Simulation summary

According to DD-PBE0 on HSE06 geometries, the Re_{Ga} defect in wurtzite GaN (P6_3mc) (charge +2, spin 1, about C3v symmetry, nucleus: Re with 4 N at 1.91 to 1.94 Å, part of the defect and with the most spin) (remark: transition-metal guests' couplings missed their lab check; the orbital term is left out, and may be large) has an anisotropic ¹⁸⁷Re hyperfine constant b (A∥ = a + 2b) of 23.3 MHz.